First-principles data

perovskite calcium ferrate(IV) (Pnma)
functional: DFT-r2SCAN
formation enthalpy: -2.27 eV/atom

Sc2TeO6 (P321)
functional: r2SCAN+D4
formation enthalpy: -2.76 eV/atom

lithium barium silicide (Li2BaSi) (Pmmn)
functional: r2SCAN+rVV10
formation enthalpy: -0.34 eV/atom

BaSrMgWO6 (F-43m)
functional: DFT-PBEsol
formation enthalpy: -2.83 eV/atom

AgAlSeS (Cc)
functional: DFT-HSE06
formation enthalpy: -0.83 eV/atom

zirconium tantalum carbide (Zr2TaC3) (I4/mmm)
functional: DFT-r2SCAN
formation enthalpy: -0.91 eV/atom

half-Heusler LiInSn, NSP calculation
functional: r2SCAN+rVV10
formation enthalpy: -0.30 eV/atom

bismuth chromium oxide (Bi14CrO24) (P1)
functional: r2SCAN+rVV10
formation enthalpy: -1.42 eV/atom